First-principles data

formula; system; theory; remark; result
RuAl(110)/w-AlN(0001)/RuAl(110) heterostructure under short-circuit boundary conditions; 8 cation planes thick, CsCl-type RuAl strained to fit the film, abrupt single-domain model, at the interface that the polarization points away from; r2SCAN+rVV10; "not checked against measurements; the electrode is strained by up to 6.2%; an electrode reconstructed"; "number of contacts per unit area between film Al and electrode Ru atoms 12.0 per nm²; shortest Al(film)–Ru(electrode) distance 2.52 angstrom; avg. contact length, film Al to electrode Ru 2.95 angstrom; Al(film)–Al(electrode) contacts per unit interface area 6.0 per nm²; minimum Al–Al contact distance across the film/electrode interface 2.72 angstrom; avg. film-to-electrode Al–Al contact length 2.80 angstrom"
two-atom system of uncharged Mg and Br in free space; lowest electronic state found, relative to the separate atoms; scalar-relativistic ωB97M-V; not checked against measurements; "V(r = 0.2 Å) 8041.0 eV; V(r = 0.25 Å) 5049.1 eV; V(r = 0.3 Å) 3304.3 eV; V(r = 0.35 Å) 2243.3 eV; V(r = 0.4 Å) 1581.2 eV; V(r = 0.45 Å) 1155.0 eV"